When the Ta_Al defect in AlN (charge -1, spin 3/2, about Cs symmetry, nucleus: Al with 4 N at 1.85 to 1.91 Å, 3.34 Å from the atom with the most spin) is calculated with hybrid DFT (HSE06) (remark: sensitive to the k-mesh; the isotropic part lacks core polarization), the isotropic ²⁷Al hyperfine coupling a is 11.1 MHz and the axial ²⁷Al hyperfine coupling b (A∥ = a + 2b) is 0.66 MHz.
We ran DD-PBE0 on HSE06 geometries on the Re_Al defect in alpha-Al2O3 (R-3c, #167) (charge +1, spin 3/2, about C3 symmetry, nucleus: Al with 6 O at 1.82 to 2.01 Å, 2.87 Å from the atom with the most spin, mean of 3 alike) (remark: the isotropic part lacks core polarization) and found that its isotropic ²⁷Al hyperfine coupling a is 4.96 MHz and its axial ²⁷Al hyperfine coupling b (A∥ = a + 2b) is 0.78 MHz.